Computed values

| formula | case | theory | remark | E(TS) − E(free molecule) − E(empty glass) [eV] | activation barrier ΔE‡ referenced to the molecule's most stable precursor state at the bond [eV] |
|---|---|---|---|---|---|
| SiO2 in non-crystalline form | reaction Si-O + CH3OH → Si-OCH3 + H-O of one molecule with one Si-O bond, on average for 3 bonds taken as representative | r2SCAN+rVV10 | barely checked against measurements; a learned potential made the glass; probably about 0.2 eV too low, to judge by coupled cluster on molecules | 1.28 | 1.55 |